{"formula": "ScGaO3", "sg": "C2/c", "case": "(001) surface, 7.9 Å film", "xc": "TM", "remark": "doubtful: it includes the strain energy of another functional's geometry", "specific surface energy [J m⁻²]": 1.49}